According to r²SCAN, Fe5Pt6Ga (Immm) has a shear modulus of 86 GPa and a Young's modulus of 229 GPa. At the r²SCAN level, Na2Zn2Se3 (No. 15) shows a shear modulus of 18 GPa and a Young's modulus of 47 GPa.